Calculated properties

Compound; Case; Theory; Remark; ΔS of reaction at 1 bar and 298 K [J/(mol K)]; Zero-point energy correction to the reaction enthalpy [kJ mol⁻¹]
gas-phase oxidative addition Ru(chd)(CO)2 + SiH2Cl2 → RuH(SiHCl2)(chd)(CO)2; chd: 1,3-cyclohexadiene; ωB97X-D3(BJ); "a species has a lower, rearranged form; the bond is only partly broken in the product"; -187.2; 5.4